vdW-DF2 run on InAl4P3Sb2 (R3m), Cd substituting for In, 1 in 4 finished: calculated HOMO-LUMO gap = 0.000 eV
GGA-PBEsol run on monoclinic Y₂Cr₂CSi₂ (C2/m, no. 12) finished: atomic volume = 16 Å3/atom
rev-vdW-DF2 run on rhombohedral Al₂B₄N₅P (R3, no. 146), 2D sheet, 1 layer finished: ΔEf = -0.8 eV/atom
r²SCAN+rVV10 run on RhCoCu2Al6 (P3m1), neutral Rh-on-Al antisite (next to 6 Al, 3 Co, 1 Cu and 1 Rh), 30-atom cell, from the pure elements finished: E_f = 1.0 eV